Computed values

Task: estimate the rev-vdW-DF2 result for NO adsorbed on Sc/Si-terminated ScSi(010) (axes c < a < b).
Answer: smallest bond length between N of the adsorbate and Si of the surface 1.78 angstrom, smallest bond length between N of the adsorbate and Sc of the surface 2.38 angstrom, smallest bond length between O of the adsorbate and Sc of the surface 2.15 angstrom and length of the N–O bond in the adsorbed state 1.58 angstrom

Task: estimate the r²SCAN+rVV10 result for NEt3 adsorbed on dried amorphous SiO2, with strained, exposed Si and 1.4 free OH per nm² (coverage 0.69 per nm², intact) (remark: one small patch, and a learned potential made the glass; the surface is metastable, as it has a lower form).
Answer: shortest N_ads–Si_surf bond distance 1.96 angstrom, largest change in C–N bond distance upon adsorption 0.071 angstrom and largest change in C–H bond distance upon adsorption -0.015 angstrom

Q: What does rev-vdW-DF2 give for N(CH3)2 adsorbed on Si-terminated CoSi2(111)?
A: The smallest bond length between N of the adsorbate and Si of the surface is 1.82 angstrom, the smallest bond length between N of the adsorbate and Co of the surface is 2.15 angstrom, the maximum C–H bond distance in the adsorbate is 1.10 angstrom and the length of the C–N bond in the adsorbed state is 1.47 angstrom.

Task: estimate the rev-vdW-DF2 result for SiF2N(CH3)2(ads) on IrSi(011) (b < a < c setting) with outermost Si layer.
Answer: smallest bond length between N of the adsorbate and Si of the surface 1.94 angstrom, smallest bond length between Si of the adsorbate and Ir of the surface 2.28 angstrom, nearest-neighbor distance from adsorbate Si to surface Si 2.74 angstrom, length of the C–N bond in the adsorbed state 1.49 angstrom, length of the N–Si bond in the adsorbed state 1.89 angstrom and length of the Si–F bond in the adsorbed state 1.61 angstrom